KLaZr2O6 (space group I-42m) by r²SCAN -> conduction-band effective mass 3.86 m0
In2YLaO6 (space group P3m1) by r²SCAN -> conduction-band effective mass 0.35 m0
ordered Ge1.5Si1.5N4 (space group C2) by PBE+D3(BJ) -> conduction-band effective mass 0.35 m0
SnGeSi2O8 (space group Pm), at 7.5 GPa by PBE -> conduction-band effective mass 0.34 m0
MnTiCa2O6 (space group Fm-3m) by PBE+U (remark: not the ground state; doubtful) -> conduction-band effective mass 0.42 m0
AlScLa2O6 (space group P4/mmm) by r²SCAN -> conduction-band effective mass 0.60 m0
Cr2YLaO6 (space group R3), at 5 GPa by PBE (remark: doubtful) -> conduction-band effective mass 0.94 m0
NaAgH2S2 (space group Pccm) by mBJ -> conduction-band effective mass 0.49 m0
K2TlBiCl6 (space group Fm-3m) by AM05 -> conduction-band effective mass 0.29 m0
AlGaAsSb (space group R3m) by PBE (remark: doubtful: the gap is so narrow that the bands may be inverted) -> conduction-band effective mass 0.04 m0
Zn6SeSTe4 (space group C222) by PBE -> conduction-band effective mass 0.09 m0
TiHfSrBaO6 (space group P4/nmm) by PBE (remark: doubtful) -> conduction-band effective mass 0.71 m0
ordered Ge0.5Si0.5O2 (space group P2) by LDA -> conduction-band effective mass 0.51 m0
ordered GeS0.25Se0.75 (space group Pm) by vdW-DF-C09 -> conduction-band effective mass 0.20 m0
Al2Y2ScN5 (space group R3m) by PBE -> conduction-band effective mass 0.30 m0
ZrSi2O6 (space group C222), +4.5% biaxial strain in the (001) plane, other dimensions held by PBE -> conduction-band effective mass 0.86 m0
ordered GaP0.5As0.5 (space group Pm), +1.2% biaxial strain in the (010) plane by PBE -> conduction-band effective mass 0.04 m0
LiNaI6O16 (space group P-4) by r²SCAN (remark: doubtful) -> conduction-band effective mass 1.29 m0
NaPF4 (space group Cmcm), on the lattice of NaBF4 by PBE+D3(BJ) -> conduction-band effective mass 1.39 m0
MgCdZn2S4 (space group P3m1), +1.5% biaxial strain in the (0001) plane by r²SCAN -> conduction-band effective mass 0.20 m0
ZnPbSSe (space group P3m1) by LAK -> conduction-band effective mass 0.49 m0
Be4CdSSe4 (space group Imm2) by PBE (remark: doubtful) -> conduction-band effective mass 0.50 m0
A-type yttrium oxide (space group P-3m1), +1% biaxial strain in the (0001) plane by revPBE -> conduction-band effective mass 0.81 m0
cubic perovskite cesium cadmium fluoride, +3% biaxial strain in the (111) plane, other dimensions held by PBEsol -> conduction-band effective mass 0.40 m0